Computed values

Within r2SCAN meta-GGA, the point defect Nb_i^0 in Rb2NbCl6 (Fm-3m) (36-atom supercell) is found to have an electronic DOS in a window of about ±0.4 eV centered on the Fermi energy of 0.737 states/eV per atom. The point defect V_Ag^0 (site 1 of 4) in Ag9Al2Sn (P4/mmm) (24-atom simulation cell, with respect to the elemental phases) was studied in r2SCAN meta-GGA, where its defect formation enthalpy ΔHf equals 0.60 eV. Within HSE06 hybrid DFT, the point defect F_O in Ba2ZrRuO6 (I4/mmm) (1/18 substitution) is found to have an electronic DOS in a window of about ±0.4 eV centered on the Fermi energy of 0.008 states/eV per atom, a net spin magnetic moment per cell of 5 Bohr magnetons and a maximum spin magnetic moment on a single atom of 1.273 Bohr magnetons. the (11-20) CdZn2STe2 surface (P3m1) (slab thickness = 8.5 Å) was studied in mBEEF (remark: doubtful: it includes the strain energy of another functional's geometry), where its surface energy γ equals 0.28 J m-2. Within HSEsol, PdZn7 (Fm-3m) is found to have an electronic DOS in a window of about ±0.4 eV centered on the Fermi energy of 0.195 states/eV per atom. Within SevenNet-l3i5 (machine-learned potential), the point defect Cu_Ga (4-fold site) in Ca2ZnGa3Al4 (P-4m2) (1/12 substitution) is found to have a substitution energy E_sub of 0.07 eV. Within MEAM (force field), Ti6Ni7 (R-3m) is found to have an atomic volume of 13.6 A^3/atom. SrMg2Al2N4 (Cm) was studied in HSE06 hybrid DFT, where its computed band gap Eg equals 3.73 eV. Within r2SCAN meta-GGA, the point defect P_N in ThCdNAs (R-3m) (1/8 substitution) is found to have a lattice constant a of 4.251 angstrom, a lattice parameter c of 33.09 angstrom, an average bond length at the dopant site (4 nearest neighbors) of 2.695 angstrom and an atomic volume change ΔΩ/Ω0 of 3.073 %. Within HSE06+D3(BJ), Cl substituting for Se (next to 2 Ir and 1 Ni) in IrNiSe4 (C2/m) (1 in 24) is found to have an electronic DOS in a window of about ±0.4 eV centered on the Fermi energy of 0.242 states/eV per atom. Within HSE06 hybrid DFT, the point defect N_i^0 in NbRh5Si (P4/mmm) (28-atom supercell) is found to have an electronic DOS in a window of about ±0.4 eV centered on the Fermi energy of 0.475 states/eV per atom. C substituting for O (site 1 of 4) in Sr3Sn2O7 (Cmcm) (1 in 14) was studied in GGA-PBEsol, where its computed widest gap in the density of states around EF equals 0.974 eV and its computed energy separation between the highest filled and lowest empty states equals 0.974 eV.